First-principles data

sodium calcium cobalt hydride (NaCaCoH$_{6}$) (space group #216) | r²SCAN | lattice parameter along the a axis: 6.943 Å
InGa5Te4S2 (space group Cm), I substituting for Te (site 3 of 4), 8.33% I | r2SCAN+D3(BJ) | lattice parameter along the a axis: 17.39 Å | unit-cell parameter b: 3.984 Å | lattice parameter c: 10.54 Å | mean dopant–neighbour distance over the 3 closest atoms: 2.905 Å | relative change in volume per atom: 1.254 %